DFT results

[DFT-r2SCAN] ordered CdTe0.25S0.75 (space group I-42m): bulk modulus = 54 GPa
[r2SCAN+rVV10] Nb2O5 (100) on top of BiNbO4 (010): work of separation (WoS) = 1.09 J m-2, smallest cross-interface atomic separation = 2.19 Å, interface dipole = 2.08 eV
[r2SCAN+rVV10] Fm-3m Au(111) on P43212 ZnP2(001) (remark: this method failed a lab check: work of separation): work of separation (WoS) = 1.19 J m-2
[r2SCAN+rVV10 with HSE06 band edges] Nb (110) on Sc2O3 (110) (remark: this method failed a lab check: a barrier's change between two metals on one substrate): n-type SBH = 1.43 eV, p-type SBH = 4.25 eV
[r2SCAN+rVV10] ZnTe (110) on top of CaPtO3 (110): work of separation (WoS) = 1.35 J m-2, smallest cross-interface atomic separation = 1.88 Å, interface dipole = -0.949 eV
[DFT-PBEsol] FeMoP (space group Pnma): calculated band gap = 0.00 eV
[r2SCAN+rVV10] LaGa2 (10-11) on top of CoAl (110): work of separation (WoS) = 2.60 J m-2, smallest cross-interface atomic separation = 2.33 Å, CPD = -1.31 eV
[r2SCAN+rVV10 with HSE06 band edges] Ag2GeS3 (100)/BeTe (110) junction: E_v(Ag2GeS3) - E_v(BeTe) = -1.09 eV, E_c(Ag2GeS3) - E_c(BeTe) = -1.86 eV
[r2SCAN+rVV10] I4/mmm In(110) on Pnma Ni2Ge(100): work of separation (WoS) = 2.05 J m-2, smallest cross-interface atomic separation = 2.59 Å, CPD = -0.819 eV
[r2SCAN+rVV10] RuAl (100) on top of Sb2Se3 (100) (remark: this method failed a lab check: work of separation): work of separation (WoS) = 3.46 J m-2
[r2SCAN+rVV10] Ta2N (0001) on top of Ta2C (0001), coincidence cell 2: work of separation (WoS) = 6.46 J m-2, smallest cross-interface atomic separation = 3.00 Å, CPD = -0.169 eV
[r2SCAN+rVV10 with HSE06 band edges] InS (101)/6H SiC (0001)B junction: E_v(InS) - E_v(SiC) = 0.621 eV, E_c(InS) - E_c(SiC) = -0.405 eV